First-principles data

| formula | system | functional | remark | core-level C 1s binding energy (from the vacuum level of the adsorbate-free surface, calibrated to one measured line) [eV] |
|---|---|---|---|---|
| amorphous SiO₂ after drying, with 1.4 free OH/nm² and exposed, strained Si centers | C atom (bonded to 3 H and Si; C-Si 1.84 Å) of intact adsorbed SiMe3(OEt), 0.69 nm⁻² coverage | HSE06 ΔSCF on r²SCAN+rVV10 geometries | its lab check passed, but had no case like this; one small patch, and a learned potential made the glass; the surface is metastable, as it has a lower form | 289.94 |